## diffusion of the interstitial H along the (10-11) twin boundary in WC-type TaN
r2SCAN meta-GGA results
remark: not checked against measurements
energy of the defect at the boundary minus that of the same defect in bulk TaN: -1.18 eV